Simulation summary

With optB86b-vdW, we obtain for Pd$_{3}$S$_{4}$Br$_{2}$ in C2/m a density of 5.29 g/cm³ and an energy above competing phases of 27 meV/atom.

Calculations on AlPS in Pnma with r²SCAN yield a density of 2.23 g/cm³, an energy above competing phases of 95 meV/atom and a cohesive energy of 4.07 eV/atom.